Calculated properties

| compound | system | theory | remark | ¹¹⁵In C_Q [MHz] |
|---|---|---|---|---|
| amorphous InGaZnO$_4$ with a low mass density of 4.75 g cm⁻³ | In atom (bonded to 4 O at 2.06 to 2.09 Å), non-defective cell, melt-quench realization 8 | r²SCAN with semicore states | such values missed their lab check, which had only other elements; a learned potential made the glass | 358 |